SbN₂F₅ (Immm) was studied in r2SCAN+rVV10, where its slope of E_g versus pressure equals -42.9 meV/GPa, its calculated band-gap deformation potential dE_g/d ln V equals 0.42 eV, its calculated slope of the minimum direct gap vs. ln(V/V_0) equals -0.09 eV and its K equals 9.7 GPa. Within HSE06, the thallium lead copper chloride Tl₂PbCuCl₆ (I4mm) is found to have a largest sphere-integrated Cu moment magnitude of 0.64 Bohr magnetons. Within r²SCAN, Ca5Ge2Bi (I4/mcm) is found to have an average QTAIM atomic volume of Ca of 16.6 Å³, an average QTAIM atomic volume of Ge of 40.2 Å³ and an average QTAIM atomic volume of Bi of 59.3 Å³. the potassium chromium oxide KCr₃O₈ (C2/m) was studied in r2SCAN+U shifted to the HSE06 gap, where its absorption threshold for vertical transitions at α = 1 μm⁻¹ equals 3.25 eV, its calculated optical absorption onset relative to E_g equals 0.12 eV, its absorption threshold for vertical transitions at α = 10 μm⁻¹ equals 3.35 eV, its coefficient of direct absorption for 589 nm light equals 0.00 per μm and its ideal solar cell efficiency for a 0.5 μm thick absorber with direct absorption only equals 2.4 %. intermetallic NbNi₅Ga₄ (P4/mmm) was studied in r²SCAN, where its principal EFG component V_zz at the Nb site equals -0.28 ×10²¹ V/m², its EFG asymmetry parameter η at the Nb site equals 0.00, its absolute value of eQV_zz/h at the niobium nucleus equals 2.14 MHz and its highest nuclear quadrupole resonance frequency of niobium equals 0.356 MHz. intermetallic CuAu₄Zn₄ (I4/mmm) was studied in r²SCAN, where its density of electronic states at ε_F equals 0.27 per eV per atom. CClF₃ (chlorotrifluoromethane) (Cmc2₁) was studied in r2SCAN+rVV10, where its m_e* (DOS) equals 2.5 m₀, its N_C (300 K) equals 9.9e+19 cm⁻³, its CB1–CB2 separation equals 0.24 eV, its hole effective mass m_h* equals 14 m₀, its DOS effective mass m*_DOS (holes) equals 21 m₀ and its VB effective density of states at 300 K equals 2.4e+21 cm⁻³. Within r2SCAN+rVV10, Ba₃As₂S₈ (P2₁/c) is found to have an E(VB) − E(VB−1) of 0.00 eV. SnP₄O₁₂ (C2/c) was studied in r²SCAN, where its volume per atom equals 13.0 A^3/atom. HgCoNpO6 (P-31c) was studied in r2SCAN+U, where its m_e* (DOS) equals 16 m₀, its N_C (300 K) equals 1.6e+21 cm⁻³, its CB1–CB2 separation equals 0.00 eV, its hole effective mass m_h* equals 1.8 m₀, its DOS effective mass m*_DOS (holes) equals 3.1 m₀ and its VB effective density of states at 300 K equals 1.4e+20 cm⁻³. Na2Co5Mo4O16Cl4 (P-1) was studied in r2SCAN+U, where its onset of opposite-spin states below the top of the valence band equals 0.28 eV and its spin splitting between the conduction band edges equals 0.10 eV. Within r2SCAN+rVV10, the sodium cerium protactinium telluride Na₂CePaTe₄ (P2/m) is found to have a magnetic moment on the cerium atom of 1.15 Bohr magnetons and a magnetic moment on the protactinium atom of 1.47 Bohr magnetons. intermetallic CaGdPt₂ (P4/mmm) was studied in r²SCAN, where its calculated bandgap energy equals 0.00 eV. CsAlP₂Se₆S (C2) was studied in r2SCAN+rVV10, where its distance between the nearest phosphorus and sulfur atoms equals 2.15 angstrom, its distance between the nearest phosphorus and selenium atoms equals 2.18 angstrom, its distance between the nearest aluminum and selenium atoms equals 2.54 angstrom and its distance between the nearest cesium and sulfur atoms equals 3.54 angstrom. the potassium technetium oxide K₄TcO₄ (C2/m) was studied in r²SCAN, where its average spin moment per Tc atom including induced moments equals 1 Bohr magnetons. the potassium americium sulfide KAmS₂ (R-3m) was studied in r2SCAN+rVV10, where its imaginary part of the interband dielectric function at 3 eV equals 2.3 and its imaginary part of the interband dielectric function at 5 eV equals 4.3. the titanium manganese cobalt germanide TiMnCoGe (F-43m) was studied in r²SCAN, where its m_e* (DOS) equals 5.1 m₀, its N_C (300 K) equals 2.9e+20 cm⁻³, its CB1–CB2 separation equals 0.14 eV, its hole effective mass m_h* equals 0.56 m₀, its DOS effective mass m*_DOS (holes) equals 1.1 m₀ and its VB effective density of states at 300 K equals 2.7e+19 cm⁻³. Na2CaPaF8 (I-4m2) was studied in r²SCAN, where its distance between the nearest protactinium and fluorine atoms equals 2.31 angstrom, its distance between the nearest calcium and fluorine atoms equals 2.36 angstrom and its distance between the nearest sodium and fluorine atoms equals 2.41 angstrom. Sc3ZrCo4 (P4/mmm) was studied in r²SCAN (remark: metallic, and in good metals electrons carry most of the heat), where its bulk/shear modulus ratio equals 1.59, its longitudinal elastic wave velocity (v_l) equals 5.79 km s⁻¹, its S-wave velocity V_S equals 3.39 km s⁻¹, its average acoustic velocity equals 3.75 km s⁻¹, its T_Debye equals 446 K and its minimum lattice contribution to the thermal conductivity equals 1.1 W m-1 K-1. Within r²SCAN, the palladium tin sulfide Pd₆Sn₂S (P-62m) is found to have an imaginary part of the interband dielectric function at 0.5 eV of 85, an imaginary part of the interband dielectric function at 0.75 eV of 54, an imaginary part of the interband dielectric function at 1 eV of 45, an imaginary part of the interband dielectric function at 1.25 eV of 33, an imaginary part of the interband dielectric function at 1.5 eV of 28 and an imaginary part of the interband dielectric function at 2 eV of 16. intermetallic Pt₁₂ZnSn₃ (P4/mmm) was studied in r²SCAN, where its real part of the dielectric constant at a wavelength of 633 nm equals 7.5 and its optical dielectric constant (imaginary part, 633 nm) equals 43. Fe3IrP2 (Pmc21) was studied in r²SCAN (remark: metallic, and in good metals electrons carry most of the heat), where its bulk/shear modulus ratio equals 2.32, its longitudinal elastic wave velocity (v_l) equals 5.87 km s⁻¹, its S-wave velocity V_S equals 3.07 km s⁻¹, its average acoustic velocity equals 3.44 km s⁻¹, its T_Debye equals 453 K and its minimum lattice contribution to the thermal conductivity equals 1.3 W m-1 K-1. K3Sc3HfSe8 (R-3m) was studied in r2SCAN+rVV10, where its distance between the nearest hafnium and selenium atoms equals 2.69 angstrom, its distance between the nearest scandium and selenium atoms equals 2.71 angstrom and its distance between the nearest potassium and selenium atoms equals 3.23 angstrom. Within r²SCAN, intermetallic Zr₂MoZn (P4/mmm) is found to have a volume-specific absorption cross-section σ_abs/V of a small sphere in H₂O (400–700 nm) of 10 μm²/μm³ and a volume-specific absorption cross-section σ_abs/V of a small sphere in H₂O (700–1350 nm) of 6.3 μm²/μm³. K₃P (potassium phosphide) (P6₃/mmc) was studied in r2SCAN+rVV10, where its hole effective mass in the ab plane equals 4.0 m₀ and its m_h* (∥ c) equals 3.7 m₀. Within r²SCAN, intermetallic La₃Sn₄Bi (I4/mcm) (remark: metallic, and in good metals electrons carry most of the heat) is found to have a bulk/shear modulus ratio of 2.06, a longitudinal elastic wave velocity (v_l) of 3.48 km s⁻¹, a S-wave velocity V_S of 1.89 km s⁻¹, an average acoustic velocity of 2.11 km s⁻¹, a T_Debye of 201 K and a minimum lattice contribution to the thermal conductivity of 0.41 W m-1 K-1. Within HSE06, TbTmSi2O7 (C2) (remark: 4f levels left out) is found to have a calculated lowest direct bandgap of 6.55 eV. intermetallic SrAu₆Sn₂ (P4/mmm) was studied in r²SCAN, where its average net Bader charge per Sr atom equals 1.48 e, its average net Bader charge per Au atom equals -0.34 e and its average net Bader charge per Sn atom equals 0.29 e. intermetallic Hf₂MnZn₆ (P-3m1) was studied in r²SCAN, where its volume per atom equals 15.7 A^3/atom. NaMnInF6 (P42nm) was studied in r2SCAN+U, where its E_above_hull equals 0.0 meV atom⁻¹ and its density equals 4.10 g/cc. the silver bismuth phosphide Ag₄BiP₁₀ (R3m) was studied in r²SCAN, where its NN P–P separation equals 2.18 angstrom, its distance between the nearest silver and phosphorus atoms equals 2.48 angstrom and its distance between the nearest bismuth and phosphorus atoms equals 2.81 angstrom. Mg3Ga4Ge2 (P-62m) was studied in r²SCAN, where its Ga 4s partial density of states at the Fermi level per eV per Ga atom equals 0.14, its Ga 4p partial density of states at the Fermi level per eV per Ga atom equals 0.24, its Ge 4s partial density of states at the Fermi level per eV per Ge atom equals 0.070 and its Ge 4p partial density of states at the Fermi level per eV per Ge atom equals 0.35.